DFT results

We ran DFT (r2SCAN) on Ga3AlP4 (gallium aluminum phosphide) (P-4m2) and found that its bulk modulus B is 89 GPa.
We ran PET-OMAD-S (machine-learned potential) on Mg2CdSbCl3 (P4/mmm) (at the lattice parameters of Mg2CdAsCl3) and found that its bulk modulus B is 74 GPa.
We ran Stillinger-Weber (force field) on CdZnTe2 (cadmium zinc telluride) (P3m1) and found that its bulk modulus B is 48 GPa.
When intermetallic TaNb2Ru9 (P4/mmm) is calculated with PET-MAD-S 1.6 (machine-learned potential), the bulk modulus B is 240 GPa.